First-principles data

[r2SCAN+rVV10] SiO2(101) (α-cristobalite, 4.9 single silanols/nm²), reaction Zn-O-H* + GaMe3 → Zn-O-GaMe2* + CH4 (next cycle's ligand exchange; following O-H* + ZnMe2 → O-ZnMe* + CH4 and then O-ZnMe* + H2O → O-Zn(OH)* + CH4; the grafted Zn is bonded to one O and one OH of the surface), 1.63 nm² cell: ΔZPE (adsorbed reactants → transition state) = -0.11 eV, zero-point energy of the transition state relative to that of the isolated reactants = -0.05 eV, ZPE contribution to the adsorption energy of the intact reactant = 0.06 eV, zero-point energy correction to the reaction energy (separated reactants to separated products) = 0.03 eV